First-principles data

Task: estimate the DFT-PBEsol result for MoSi4C5 in No. 160 (-0.5% isotropic strain within the (0001) plane).
Answer: volume 10.7 Å³/atom

Q: What does DFT (LDA) give for V2SiN2S2 in No. 187?
A: The volume is 11.1 Å³/atom.

Q: What does HISS+SOC give for Au4In in I4/m?
A: The volume is 17.9 Å³/atom.

Task: estimate the BEEF-vdW result for NbSnPtTe6 in No. 146.
Answer: volume 31.1 Å³/atom